DFT results

LiF(100), reaction Li* + F* + CH4(g) → Li(CH3)* + HF(g) at a top Li atom (originally bonded to 5 F), 1.18 nm² cell | HSE06-D3(BJ)//r2SCAN+rVV10 (remark: not checked against measurements) | reaction energy of the ligand's uptake 3.46 eV
unsupported 6-cation-layer ZrO2 (001) slab cleaved from the monoclinic P21/c phase, H2O coverage of 4 per 27 Å² on each side | r2SCAN+rVV10 (remark: not checked against measurements) | change from the bulk in the spacing between cation layers 1 and 2 (counted from the surface, mean of both faces) 0.7 % | change from the bulk in the spacing between cation layers 2 and 3 (counted from the surface, mean of both faces) -0.1 % | change from the bulk in the spacing between cation layers 3 and 4 (counted from the surface, mean of both faces) 0.2 %
α-Al2O3 (0001), clean surface, etch step CF4(g) → CF2 (on 1 O) + 2 F (each on 1 Al) (CF4 breaking its C-F bond), simulation cell with a 1.37 nm² cross-section parallel to the surface | r2SCAN+rVV10 (remark: not checked against measurements) | activation barrier (from the adsorbed state) 1.69 eV | transition-state energy (relative to the separated reactants) 1.23 eV | reverse barrier 3.75 eV | overall barrier (largest rise from any state to a later one) 1.69 eV
YAG (yttrium aluminium garnet) (No. 230), Ru dopant on an Y site (RuY) | DFT-r2SCAN (remark: this charge state isn't settled) | distance from the Ru atom to its nearest neighbour, O (charge +3) 2.04 Å | displacement of the Ru atom from the lattice site (charge +3) 0.26 Å
vanadium on W's site in free-standing monolayer WSe2 (2H) under 2% biaxial compression | dielectric-dependent range-separated hybrid r2SCAN (remark: depends on the cell's size; a charge is only barely stable; such values missed their lab check) | transition level above valence band (+1/0) 0.06 eV | transition level below conduction band (+1/0) 2.61 eV | transition level relative to the vacuum level (+1/0) -5.64 eV
wurtzite AlN with 33.3% Yb on the cation sublattice, zero external stress, random alloy modelled by one Al32Yb16N48 SQS, no domain walls | r2SCAN+rVV10 | clamped-ion piezoelectric constant e33 -0.49 C/m² | internal-strain part of the piezoelectric constant e33 2.67 C/m² | clamped-ion elastic constant C33 366 GPa
second transition state in the aqueous cleavage of the Si-N bond of Si(OH)-NH at a corner of the cage Si4(NH)6, whose other corners bear H (a cluster model of silicon nitride) by OH⁻, 3 further explicit waters, etchant at 1 mol/L, associative path; at this point: Si-N breaks and 2 H transfers | B3LYP-D4/C-PCM | Si-N distance (bond to the leaving group) 2.013 Å | magnitude of the imaginary frequency 1069 cm-1
otherwise clean Si(001)-2×1, reaction H* + H* → H2(g) (recombinative desorption) at neighbouring atoms of two dimers in one row (Si-H and Si-H), 2.36 nm² cell | rev-vdW-DF2//r2SCAN+rVV10 (remark: not checked against measurements; a bare dimer is flat rather than buckled in some state; the reference surface relaxed to a lower form) | reaction energy (to the separated products) 1.51 eV | reaction energy (to the adsorbed products, before desorption) 1.95 eV
Σ51 (117)[1-10] symmetric tilt grain boundary in rock-salt HfN | RPBE (remark: not checked against measurements; the cut leaves faces that lie above the crystal's plain ones; may depend on the cell's size) | work of separation 1.97 J/m²
magnesium- and silicon-codoped wurtzite AlN, with 16.7% and 16.7% of cation sites occupied, respectively, (0001) growth plane, -1% biaxial strain, one quasi-random Al32Mg8Si8N48 simulation cell, free of domain walls | DFT-PBEsol (remark: not checked against measurements) | elastic constant C11 364 GPa | elastic constant C12 142 GPa | elastic constant C13 105 GPa | elastic constant C33 347 GPa | elastic constant C44 99 GPa
aqueous conversion of [Hg(C2H5NO2)(OH)]⁺ (distorted T-shaped, singlet, ligand bound by 1 amine N and 1 carboxyl O, protonated at carboxyl O) to [Hg(C2H5NO2)(OH)]⁺ (linear, singlet, ligand bound by 1 carboxyl O, protonated at amine N), ligand, in any protonation state: glycinate | ωB97M-V/SMD//B3LYP-D4 with no outer waters (remark: not checked against measurements) | standard Gibbs energy change at 25 °C 1.8 kJ/mol
electron-induced dipolar dissociation of gaseous WOF4(AsH3) into O⁻ and WF4(AsH3)⁺ | PBE0-D3(BJ)//ωB97X-D3(BJ) (remark: not checked against measurements) | thermochemical threshold energy at 0 K 13.27 eV
4H-SiC(0001) with single-bilayer steps and hydrogen passivation everywhere but the reaction site, reaction GeH4(g) → GeH3* + H* (dissociative adsorption; GeH3 goes to the C atom and H to the Si atom) at an atom of a step's edge and a top atom bonded to it (bare C and bare Si), cell cross-section 2.62 nm² parallel to the surface | r2SCAN+rVV10 | zero-point correction to the activation barrier (from the adsorbed state) -0.01 eV | zero-point correction to the transition-state energy (relative to the separated reactants) 0.04 eV | zero-point correction to the adsorption energy before reaction 0.05 eV | zero-point correction to the reaction energy (from the separated reactants to the product) 0.11 eV
(010)-oriented 180° domain boundary in polar orthorhombic Hf0.375Zr0.625O2, space group Pca2_1, same tetragonal pattern on both sides, polar layers in registry, one random alloy configuration, 216-site supercell | LDA on r2SCAN+rVV10 geometries (remark: not checked against measurements) | wall energy 387 mJ/m² | mean barrier for the wall to move one step, held flat (with oxygen staying in its cation tetrahedron) 22 mJ/m²
monoclinic (P21/c) HfO2 with Sn on 3.12% of the cation sites, stress-free, one quasi-random Hf31SnO64 cell | DFT (LDA) (remark: not checked against measurements) | energy relative to the polar Pca21 phase -46.9 meV per formula unit
the gas-phase ion-pair formation e⁻ + BH(NEtMe) → B(NEtMe)⁺ + H⁻ + e⁻ | CCSD(T)//ωB97X-D3(BJ) (remark: not checked against measurements) | thermochemical threshold energy at 0 K 10.33 eV